First-principles data

Calculations on trigonal BaGaBi (P3m1) with RPA@r2SCAN yield a formation energy of -0.71 eV/atom.
With hybrid DFT (HSE06), we obtain for monoclinic BaSrNi2Zn2Si2Ge2 (P2) ((2+2) SL) a density of states within about 0.4 eV of the Fermi level of 0.348 states/eV per atom.
Calculations on orthorhombic HfPtCo2Ni2 (Imm2) ((1+1) SL) with SevenNet-0 (machine-learned potential) yield a volume of 12.8 Å³/atom.
Calculations on monoclinic AuRhS2 (P2/c) with DFT-PBEsol yield a formation energy of -0.38 eV/atom.
With DFT (r2SCAN), we obtain for tetragonal FePdNi2 (P4/mmm) a formation energy of -0.10 eV/atom.
With DFT (r2SCAN), we obtain for monoclinic Cr2TiSe4 (C2/m) a density of states within about 0.4 eV of the Fermi level of 0.291 states/eV per atom, a spin polarisation near the Fermi level of 85.95 % and a largest spin moment on one atom of 3.430 μB.
Calculations on orthorhombic PtRhIn4 (Pmmn) ((2+2) SL) with MACE-MPA-0 (machine-learned potential) yield a bulk modulus of 79 GPa.
With rev-vdW-DF2, we obtain for monoclinic TiSnSe2S2 (P2/m) ((2+2) SL) a volume of 22.6 Å³/atom.
With PET-OMat-S+D3(BJ) (machine-learned potential), we obtain for hexagonal bismuth selenide chloride (P6_3mc) a formation energy of -0.79 eV/atom.
Calculations on La2Au2AlInGa4 (Pmm2) (2 + 2 superlattice) with hybrid DFT (HSE06) yield a computed band gap of 0.00 eV.
Calculations on La2Co2Si3Ge3 (Pmm2) (1 + 1 superlattice) with DFT-PBEsol yield a volume of 17.2 Å³/atom.
Calculations on monoclinic ZrTiSe2S2 (Pm) ((1+1) SL) with rev-vdW-DF2 yield a formation energy of -1.41 eV/atom.
Calculations on monoclinic HfLi2AgAuHg (Pm) ((1+1) SL) with DFT (r2SCAN) yield a formation energy of -0.18 eV/atom.
With DFT (r2SCAN), we obtain for rhombohedral Ag2AlGaO4 (R-3m) ((1+1) SL) an electron effective mass of 0.41 m_e.
With r2SCAN+rVV10, we obtain for tetragonal CeIrSi (I4_1md) (remark: doubtful: it includes the strain energy of another functional's geometry) a formation energy of -0.99 eV/atom.
With hybrid DFT (HSE06), we obtain for tetragonal CaYSeS (P4mm) ((4+4) SL) a computed band gap of 0.00 eV.
Calculations on trigonal Zr4S4Se3Te (P3m1) with r2SCAN+D3(BJ) yield a density of 4.806 g/cm³, a mean distance to the nearest neighbour of 2.632 Å, a lattice constant a of 3.745 Å, a lattice constant c of 24.40 Å and a mean distance from Zr to its 6 nearest neighbours of 2.653 Å.
With LAK, we obtain for monoclinic TaNbGaC (Pm) ((1+1) SL) a density of states within about 0.4 eV of the Fermi level of 0.310 states/eV per atom.
Calculations on LiNbO3-type ZnTiO3 (R3c) with DFT (r2SCAN) yield a volume of 10.3 Å³/atom.
Calculations on BaPbTi2O6 (P4mm) (2 + 2 superlattice) with DFT (LDA) yield a computed band gap of 1.71 eV.
With PBEsol+DMFT, we obtain for tetragonal Co3Pt (I4/mmm) a largest lasting moment of a d shell in the paramagnet of 0.876 μB, a largest instantaneous moment of a d shell of 1.668 μB and a mass enhancement of the quasiparticles of 2.340.
Calculations on orthorhombic TaIr5 (Cmmm) with DFT (r2SCAN) yield a volume of 14.7 Å³/atom.
Calculations on Na2SrCaSb2 (P-4m2) (1 + 1 superlattice) with QSGW yield a computed band gap of 2.72 eV.
Calculations on rhombohedral NaSbSe2 (R-3m) with DFT (LDA) (remark: doubtful: it includes the strain energy of another functional's geometry) yield a formation energy of -0.62 eV/atom.